DFT results

1. MgSiS3 (C2/c): HSE06 calculated bandgap 3.13 eV
2. monoclinic Sr₂GeS₃ (C2/c): r2SCAN hole effective mass m_h* harmonically averaged over directions 1.293 m_e